Calculated properties

## gaseous ZrCpCl3⁻, doublet, anion of: trichloro(cyclopentadienyl)zirconium
ωB97X-D3(BJ) results
center-to-ligand d_min(Zr–C): 2.390 angstrom
longest Zr(center)–C(ligand) distance: 2.560 angstrom
Zr(center)–Cl(ligand) distance: 2.472 angstrom
smallest chlorine–zirconium–chlorine angle: 98 degrees
largest angle subtended at Zr by two Cl atoms: 109 degrees
smallest Cl–Zr–Cp(centroid) angle: 109 degrees

## gaseous Zr(MeCp)2Me(OMe)⁻, doublet, anion of: methoxo(methyl)bis(methylcyclopentadienyl)zirconium
ωB97X-D3(BJ) results
remark: the ion is at best metastable
center-to-ligand d_min(Zr–C): 2.356 angstrom
longest Zr(center)–C(ligand) distance: 2.608 angstrom
distance between the zirconium and oxygen atoms: 2.101 angstrom
smallest C-Zr-MeCp angle: 104 degrees
largest C-Zr-MeCp angle: 107 degrees
θ_C-Zr-O: 87 degrees

## gaseous ZrCpCl2, name: dichloro(cyclopentadienyl)zirconium
ωB97X-D3(BJ) results
center-to-ligand d_min(Zr–C): 2.441 angstrom
longest Zr(center)–C(ligand) distance: 2.491 angstrom
Zr(center)–Cl(ligand) distance: 2.366 angstrom
Cl–Zr–Cl angle: 118 degrees
smallest Cl–Zr–Cp(centroid) angle: 119 degrees
max ∠(Cl–Zr–Cp): 122 degrees

## gaseous Zr(MeCp)(NMe2)3
PBE0-D3(BJ) results
shortest center-to-ligand Zr-C distance: 2.544 angstrom
longest Zr-C bond length, centre to ligand: 2.569 angstrom
shortest center-to-ligand Zr-N distance: 2.056 angstrom
longest Zr-N bond length, centre to ligand: 2.069 angstrom
q_IAO of the central Zr: 1.36 e
net Bader charge on the Zr center: 2.32 e

## gaseous ZrCp2(OH)2
PBE0-D3(BJ) results
shortest center-to-ligand Zr-C distance: 2.533 angstrom
longest Zr-C bond length, centre to ligand: 2.562 angstrom
Zr-O bond distance, center to ligand: 1.990 angstrom
q_IAO of the central Zr: 1.48 e
net Bader charge on the Zr center: 2.36 e

## gaseous ZrCp2(NEt2)2
PBE0-D3(BJ) results
shortest center-to-ligand Zr-C distance: 2.539 angstrom
longest Zr-C bond length, centre to ligand: 2.592 angstrom
Zr-N bond distance, center to ligand: 2.097 angstrom
q_IAO of the central Zr: 1.32 e
net Bader charge on the Zr center: 2.23 e

## gaseous ZrCpI3
PBE0-D3(BJ) results
shortest center-to-ligand Zr-C distance: 2.477 angstrom
longest Zr-C bond length, centre to ligand: 2.486 angstrom
Zr-I bond distance, center to ligand: 2.724 angstrom
q_IAO of the central Zr: 0.97 e
net Bader charge on the Zr center: 2.01 e

## gaseous ZrCp2Et2
PBE0-D3(BJ) results
shortest center-to-ligand Zr-C distance: 2.276 angstrom
longest Zr-C bond length, centre to ligand: 2.550 angstrom
q_IAO of the central Zr: 1.28 e
net Bader charge on the Zr center: 2.08 e

## gaseous ZrCp2, name: bis(cyclopentadienyl)zirconium
ωB97X-D3(BJ) results
center-to-ligand d_min(Zr–C): 2.434 angstrom
longest Zr(center)–C(ligand) distance: 2.488 angstrom
Cp(centroid)–Zr–Cp(centroid) angle: 149 degrees

## gaseous ZrCpF⁻, quartet, anion of: (cyclopentadienyl)fluorozirconium
ωB97X-D3(BJ) results
remark: a ground state's spin is unsure
center-to-ligand d_min(Zr–C): 2.433 angstrom
longest Zr(center)–C(ligand) distance: 2.514 angstrom
distance between the zirconium and fluorine atoms: 2.006 angstrom
Cp–Zr–F bond angle: 161 degrees

## gaseous ZrCpF3
PBE0-D3(BJ) results
shortest center-to-ligand Zr-C distance: 2.516 angstrom
longest Zr-C bond length, centre to ligand: 2.521 angstrom
Zr-F bond distance, center to ligand: 1.910 angstrom
q_IAO of the central Zr: 1.81 e
net Bader charge on the Zr center: 2.60 e

## gaseous ZrCp(OH)3⁺, doublet, cation of: (cyclopentadienyl)trihydroxozirconium
ωB97X-D3(BJ) results
center-to-ligand d_min(Zr–C): 2.648 angstrom
longest Zr(center)–C(ligand) distance: 2.726 angstrom
center-to-ligand d_min(Zr–O): 1.894 angstrom
longest Zr(center)–O(ligand) distance: 1.903 angstrom
minimum angle between the Zr–Cp and Zr–O axes: 102 degrees
maximum Cp–Zr–O angle: 114 degrees